Simulation summary

At the PBE level, Zn(Co) in tetragonal CoNiAl2 in No. 123 (on 1 of 8 sublattice sites) (remark: doubtful: it includes the strain energy of another functional's geometry) shows an energy of substitution of 1.18 eV.
At the MACE-MPA-0 (machine-learned potential) level, Au(Pd) in cubic PdSe2 in No. 205 (on 1 of 8 sublattice sites) shows an energy of substitution of 0.91 eV.
According to PW91, Al(In) in tetragonal ordered InSb0.5As0.5 in No. 115 (on 1 of 16 sublattice sites) (remark: doubtful: it includes the strain energy of another functional's geometry) has an energy of substitution of -0.26 eV.
At the LDA level, Br(Se) (site 1 of 2) in trigonal Bi3Te2Se in No. 156 (on 1 of 6 sublattice sites) (remark: doubtful: it includes the strain energy of another functional's geometry) shows an energy of substitution of -0.26 eV.
At the r²SCAN level, In substituting for Sn (next to 3 Ge and 1 Si) in Sn2SiGe3 in P3m1 (1 in 8) shows an energy of substitution of 0.25 eV.
At the LDA level, Ga(Si) (next to 1 Ge and 3 Si) in trigonal ordered Ge0.25Si0.75 in No. 156 (on 1 of 27 sublattice sites) shows an energy of substitution of 0.41 eV.
According to r²SCAN, Pb substituting for In in InGaMgO4 in R3m (1 in 4) has an energy of substitution of 2.74 eV.
According to MACE-MPA-0+D3(BJ) (machine-learned potential), Nb substituting for Zr in BaSrZr2O6 in I-42m (1 in 8) has an energy of substitution of 2.11 eV.
At the PBEsol level, Sb(Ge) in orthorhombic Ca3GeO in No. 74 (on 1 of 6 sublattice sites) shows an energy of substitution of -0.53 eV.
According to PBEsol, Zr(Hf) in orthorhombic ordered Hf0.5Ti0.5O2 in No. 18 (on 1 of 4 sublattice sites) (remark: doubtful: two programs disagree under PBEsol) has an energy of substitution of 0.43 eV.
According to PBEsol, Ir(Rh) in monoclinic Ru5Rh2 in No. 12 (on 1 of 10 sublattice sites) has an energy of substitution of -0.13 eV.
At the PW91 level, Sb(Mg) (site 2 of 2) in rhombohedral ordered Mg0.4Zn0.6S in No. 160 (on 1 of 8 sublattice sites) (remark: doubtful: it includes the strain energy of another functional's geometry) shows an energy of substitution of 4.76 eV.
According to PET-OMAD-S (machine-learned potential), I(Te) in cinnabar-type HgTe (on 1 of 12 sublattice sites) has an energy of substitution of -0.40 eV.
At the PBE level, Cl(N) in rhombohedral Al6C3N2 in No. 166 (on 1 of 6 sublattice sites) (remark: doubtful) shows an energy of substitution of 3.87 eV.
At the PBEsol level, W substituting for Ta in Ti2TaAl5 in P4/mmm (1 in 4) shows an energy of substitution of 0.56 eV.
At the PBEsol level, In(Ge) in ZnGeO3 ilmenite (on 1 of 8 sublattice sites) shows an energy of substitution of 2.87 eV.
At the PET-OMat-S (machine-learned potential) level, Te(Sb) in trigonal In3P2Sb in No. 156 (on 1 of 4 sublattice sites) shows an energy of substitution of -0.51 eV.
According to PBEsol, C substituting for N (site 2 of 6) in InAl2N3 in Cm (1 in 18) has an energy of substitution of 4.32 eV.
According to r2SCAN+rVV10, Bi(Ti) in a sheet of Ti3SnS8 (on 1 of 9 sublattice sites) (remark: doubtful: it includes the strain energy of another functional's geometry) has an energy of substitution of 4.45 eV.
According to MACE-MPA-0+D3(BJ) (machine-learned potential), Bi(W) (next to 6 Se) in trigonal ordered WSe1.5Te0.5 in No. 156 (on 1 of 8 sublattice sites) has an energy of substitution of 3.12 eV.
According to MACE-MPA-0 (machine-learned potential), Al substituting for Ga in InCuGa2O4 in P-6m2 (1 in 8) has an energy of substitution of -2.72 eV.
According to PBE, Pb(Ga) in orthorhombic ordered Ga0.5Al0.5 in No. 39 (on 1 of 16 sublattice sites) has an energy of substitution of 0.62 eV.
At the PBE+D3(BJ) level, Pb substituting for In in InTe in P63/mmc (under -1.2% of biaxial strain in the (0001) plane, 1 in 16) shows an energy of substitution of 0.89 eV.
According to PBEsol, P(Ge) in tetragonal ordered Ge0.125Si0.875 in No. 111 (1-in-4 doping, with -2.25% equibiaxial strain parallel to (001)) has an energy of substitution of -0.12 eV.